{"compound": "amorphous In-Ga-Zn oxide (In:Ga:Zn = 1:4:1)", "system": "Ga atom (bonded to 4 O; 3.57 Å from the defect) at an O vacancy (charge 0; the missing O was bonded to 1 In, 1 Ga and 1 Zn; nearest metals Ga at 1.5 Å, In at 1.8 Å, Zn at 2.5 Å, Ga at 3.3 Å and Ga at 3.5 Å)", "method": "HSE06 on r2SCAN geometries", "remark": "such values missed their lab check; a learned potential made the glass", "⁷¹Ga C_Q [MHz]": 28.0}
{"compound": "amorphous Ga-Zn-O with Ga:Zn = 2:1", "system": "Ga atom (bonded to 5 O; to 4 O without the defect; 3.00 Å from the defect) at an O vacancy holding two H (charge 0; as two H on metals; the missing O was bonded to 2 Ga and 1 Zn; nearest metals Ga at 1.7 Å, Zn at 1.8 Å, Ga at 2.1 Å, Ga at 3.0 Å and Ga at 3.3 Å)", "method": "LAK on r2SCAN geometries", "remark": "such values missed their lab check; a learned potential made the glass", "⁷¹Ga C_Q [MHz]": -11.8}
{"compound": "amorphous Ga-Zn-O with Ga:Zn = 5:1", "system": "Ga atom (bonded to 4 O at 1.82 to 1.86 Å) (the 3rd highest in coupling of 3 such), defect-free, melt-quenched sample 3", "method": "HSE06 on r2SCAN geometries", "remark": "such values missed their lab check; a learned potential made the glass", "⁷¹Ga C_Q [MHz]": -11.1}
{"compound": "amorphous In-Ga-O with In:Ga = 1:5", "system": "Ga atom (bonded to 5 O; 3.14 Å from the defect) at an O vacancy (charge +2; the missing O was bonded to 1 In and 2 Ga; nearest metals Ga at 2.4 Å, Ga at 2.6 Å, In at 2.6 Å, In at 3.0 Å and Ga at 3.1 Å)", "method": "HSE06 on r2SCAN geometries", "remark": "such values missed their lab check; a learned potential made the glass; includes a lasting rearrangement of the glass", "⁷¹Ga C_Q [MHz]": -9.0}
{"compound": "amorphous In-Ga-O with In:Ga = 1:2", "system": "Ga atom (bonded to 4 O at 1.81 to 1.87 Å), defect-free, melt-quenched sample 4", "method": "HSE06 on r2SCAN geometries", "remark": "such values missed their lab check; a learned potential made the glass", "⁷¹Ga C_Q [MHz]": 19.2}
{"compound": "Ga2O3 with an amorphous structure", "system": "Ga atom (bonded to 5 O; 3.36 Å from the defect) at interstitial H (charge -1; as H on metal; nearest metals Ga at 1.5 Å, Ga at 2.5 Å, Ga at 2.8 Å, Ga at 3.2 Å and Ga at 3.4 Å)", "method": "HSE06 on r2SCAN geometries", "remark": "such values missed their lab check; a learned potential made the glass; usually not the lowest form at this charge", "⁷¹Ga C_Q [MHz]": -29.5}
{"compound": "amorphous Ga-Zn oxide (Ga:Zn = 1:1)", "system": "Ga atom (bonded to 4 O; 3.70 Å from the defect) at interstitial H (charge +1; as a hydroxyl; nearest metals Ga at 2.4 Å, Zn at 2.7 Å, Ga at 2.8 Å, Zn at 2.8 Å and Ga at 3.4 Å)", "method": "HSE06 on r2SCAN geometries", "remark": "such values missed their lab check; a learned potential made the glass; the sign means little, as η is near 1", "⁷¹Ga C_Q [MHz]": -12.7}